| crystal | symmetry | system | method | computed largest gap near EF [eV] | computed E_gap (HOMO-LUMO) [eV] |
|---|---|---|---|---|---|
| Ge2Si | Pmm2 | substitutional aluminum on the silicon site (site 1 of 4), site fraction 1/16 | HSE06 | 0.783 | 0.000 |